Computed values

CdGa<sub>2</sub>SiP<sub>4</sub> in I-42m, temperature: 300
functional: r²SCAN
lattice thermal conductivity along [001] at 300 K obtained by solving the BTE with r2SCAN force constants: 20.84 W/m·K

MoBSe<sub>3</sub> in P-3m1, temperature: 300
functional: r²SCAN+rVV10
lattice thermal conductivity along [001] at 300 K obtained by solving the BTE with r2SCAN force constants: 1.11 W/m·K